First-principles data

We ran PBEsol on monoclinic Ba2Zn2Al (C2/m, #12) and found that its lowest optical phonon at the zone centre (negative if imaginary) is 39.12 cm⁻¹.
When monoclinic CaY5Se6 (C2/m, #12) is calculated with PET-OMat-S (machine-learned potential), the lowest optical phonon at the zone centre (negative if imaginary) is 49.87 cm⁻¹.
When rhombohedral IrRh2CoAl4 (R-3m, #166) is calculated with SevenNet-0 (machine-learned potential), the lowest optical phonon at the zone centre (negative if imaginary) is 88.39 cm⁻¹.
When hexagonal Nb4AlSiC2 (P-6m2, #187) is calculated with PBEsol, the lowest optical phonon at the zone centre (negative if imaginary) is 96.31 cm⁻¹.